Simulation summary

## Mo2VCsO8 [No. 147], niobium on the molybdenum site (Nb_Mo), site fraction 1/6
HSE06 results
remark: doubtful: it includes the strain energy of another functional's geometry
energy of substitution: -1.29 eV

## TiAl2 [I4/mmm], Pb substituting for Al, 1 in 18
TM results
remark: doubtful: it includes the strain energy of another functional's geometry
energy of substitution: 1.57 eV

## monoclinic InVO4 [C2/m], Au substituting for In (site 1 of 2), 1 in 4
LDA results
remark: doubtful: it includes the strain energy of another functional's geometry
energy of substitution: 5.61 eV

## Al5Co2 [No. 194], mercury on the aluminum site (Hg_Al) (next to 6 Al and 6 Co), site fraction 1/20
PBEsol results
energy of substitution: 1.99 eV